Ag4Cd2CS2 (P4/mmm) (at 1.5 GPa) was studied in PBEsol, where its atomic volume equals 16.7 Å3/atom.
Within PET-MAD-S 1.6+D3(BJ) (machine-learned potential), Ag3Cu5O4 (Cm) (+1.6% strain applied along the [001] axis) is found to have an atomic volume of 14.1 Å3/atom.
Within CHGNet 0.3.0+D3(BJ) (machine-learned potential), Ba2CaWS6 (I4/m) (+3% biaxial strain in the (100) plane, other dimensions held) is found to have a strain energy Es of 13.47 meV/atom and a mean in-plane stress (negative in compression) of 2.590 GPa.
Ti2Si3C3Sn2 (P3m1) was studied in LDA, where its DOS near EF (about ±0.2 eV) equals 0.629 states/eV per atom, its spin polarization near the Fermi level equals 7.67 % and its max. atomic spin moment ms equals 0.245 Bohr magnetons.